| compound | space group | method | result |
|---|---|---|---|
| Bi2MnRhO8 | Cmmm | r²SCAN | Bi 6s contribution to N(EF) in states per eV per Bi atom 0.20; Bi 6p contribution to N(EF) in states per eV per Bi atom 0.017; Mn 3d contribution to N(EF) in states per eV per Mn atom 0.45; Rh 4d contribution to N(EF) in states per eV per Rh atom 0.36; O 2p contribution to N(EF) in states per eV per O atom 0.14 |
| LaZnInSe3 | Cmcm | r2SCAN+rVV10 | E above hull 115 meV/atom; cohesion energy 4.03 eV/atom; D_calc 5.43 g/cm3 |
| TlAg(SO4)2 | C2/m | r2SCAN with spin–orbit coupling | SOC-induced valence-band spin splitting 0.00 meV; valence-band linear Rashba/Dresselhaus spin-splitting coefficient 0.00 eV Å; conduction-band spin splitting 0.00 meV; CB spin-splitting coefficient α 0.00 eV Å |
| Ti4V2C3As3 | C2/c | r²SCAN | As 4s electron count per atom (filled states) 1.6; DOS-weighted average of E − EF over occupied As 4s states -11.38 eV; As 4p electron count per atom (filled states) 3.7; DOS-weighted average of E − EF over occupied As 4p states -3.55 eV |